tetragonal ZrO₂, Cl diffusing interstitially, q = +1; r²SCAN (remark: r2SCAN's barrier changed by -1.27 eV from the smaller supercell to the larger, so it may not be converged in the cell's size; With this defect the whole of the smaller supercell can distort from the tetragonal structure, and fall in r2SCAN by 1.2 eV); migration barrier in the (0 0 1) plane: 0.95 eV; upper limit of the migration energy for three-dimensional diffusion: 1.79 eV
cubic Y₃Cu₃Sb₄ (space group I4̄3d), (211) face, top layer Cu, then Sb, from the bulk band edges; HSE06; CBM depth below vacuum: 4.7 eV